[r²SCAN+D3(BJ)] Zn3CdSSeTe2 (space group Cm) (remark: doubtful: it includes the strain energy of another functional's geometry): Cd4SSeTe2–Zn4SSeTe2 mixing energy (I-42m endmembers as reference) = 6.661 meV per atom